formula	symmetry	case	functional	volume [Å^3/atom]
WGe5C6	#21	under an applied pressure of 12 GPa	r2SCAN meta-GGA	11.7